Calculated properties

| Compound | Space group | Theory | Remark | ΔE_f [eV per atom] | measured |
|---|---|---|---|---|---|
| Ir2CuAl | P4mm | r2SCAN+SOC | doubtful: it includes the strain energy of another functional's geometry | -0.24 | - |
| V2TiS5Te | P3m1 | HSE06+D3(BJ) | - | -1.09 | - |
| Ba₃MgO₄ | No. 47 | r²SCAN | - | -2.56 | - |
| Hf₂Zr₂CN₃ | No. 99 | BLYP | - | -1.55 | - |
| Sc4HfZrCo6 | I4/mmm | r²SCAN | - | -0.37 | - |
| VNi₅ | No. 216 | PBEsol | - | -0.04 | - |
| Li2MgGeS4 | I-4 | PBEsol | - | -1.06 | - |
| rocksalt SiC | - | SevenNet-l3i5 (machine-learned potential) | - | 0.48 | SiC (β, cubic, F-43m): formation enthalpy -65.3 kJ/mol (298 K) |
| C₃Si₇ | No. 119 | r²SCAN | - | 0.78 | - |
| Ti₄C₅ | No. 87 | MACE-MPA-0 (machine-learned potential) | - | -0.12 | - |
| ordered Ba₀.₈₇₅Sr₀.₁₂₅Si₂ | No. 6 | rev-vdW-DF2 | doubtful: it includes the strain energy of another functional's geometry | -0.34 | - |
| CuMg₃Zn₂ | No. 38 | PET-OMat-S (machine-learned potential) | - | -0.07 | - |
| BaRh₂Sn₂ | No. 139 | r²SCAN | - | -0.66 | - |
| Zr2ZnN | P63/mmc | WC | doubtful: it includes the strain energy of another functional's geometry | -1.14 | - |
| ScAsS₂ | No. 1 | RPA@r2SCAN | doubtful: it includes the strain energy of another functional's geometry | -1.41 | - |
| ZnIn₂GeO₆ | No. 146 | RPA@r2SCAN | - | -1.82 | - |
| Cd3Cu | P4/mmm | PET-OMAD-S (machine-learned potential) | - | 0.02 | - |
| MgLu₂HfO₆ | No. 148 | r2SCAN+D3(BJ)-ATM | - | -3.59 | - |
| Ti2NbPd | Fm-3m | SevenNet-0 (machine-learned potential) | - | -0.26 | - |
| Sc₄Ga₃N₇ | No. 71 | PET-OMat-S+D3(BJ) (machine-learned potential) | - | -1.26 | - |
| BeHg₂Zn₂Te₅ | No. 160 | PET-OMat-S (machine-learned potential) | - | -0.27 | - |
| Ca2MgO3 | Immm | r²SCAN | - | -3.07 | - |
| Cd2Hg2ZnS5 | I-4m2 | SCAN+rVV10 | doubtful: it includes the strain energy of another functional's geometry | -0.57 | - |
| Hf4CoPd | P4/mmm | MACE-MPA-0 (machine-learned potential) | - | -0.39 | - |